Computed values

B19 WIr
functional: r2SCAN meta-GGA
calculated density: 21.02 g cm⁻³
ΔE vs. competing phases: -26 meV per atom
cohesive energy per atom: 7.84 eV atom⁻¹
DOS at EF: 0.59 per eV per atom

Sc5Si6 (Cmmm, No. 65), (010)-oriented surface
functional: r2SCAN meta-GGA
adsorption energy of the undissociated CH4 molecule with the r²SCAN meta-GGA: -0.17 eV

In4Ga2O9 (C2/m, No. 12)
functional: HSE06 hybrid DFT
net magnetic moment μ: 0.00 μB per atom

Co3RhSn4 (P-62m, No. 189)
functional: r2SCAN meta-GGA
formation energy from the elements: -0.08 eV atom⁻¹